crystal & symmetry & theory & valence spin splitting [meV] & valence spin splitting coefficient α [eV Å] & conduction spin splitting [meV] & conduction spin splitting coefficient α [eV Å] \\
\hline
Cs4In2S5 & P-1 & r²SCAN + SOC & 0.00 & 0.00 & 0.00 & 0.00 \\
Hf1 O3 Zn1 & R$\bar{3}$c & r²SCAN + SOC & 0.00 & 0.00 & 0.00 & 0.00 \\
As4 Cs2 Si1 Zn3 & C222 & r²SCAN + SOC & 0.00 & 0.08 & 0.00 & 0.06 \\
β-HfB$_{2}$O$_{5}$ & - & r²SCAN + SOC & 0.00 & 0.00 & 0.00 & 0.00 \\